DFT results

| compound | space group | theory | result |
|---|---|---|---|
| In4Bi3Se | I-42m | SevenNet-0 (machine-learned potential) | average volume per atom 38.4 Å³ per atom |
| TaAsO | P21/c | r²SCAN | ΔEf -1.38 eV atom⁻¹ |
| Ba2SiGeO6 | P21 | G0W0+BSE | binding energy of the first direct exciton 0.795 eV; lowest dipole-allowed exciton energy 5.902 eV; refractive index n at 589 nm with electron-hole interaction 1.774 |
| YAgP | P-6m2 | optPBE-vdW | average volume per atom 20.4 Å³ per atom |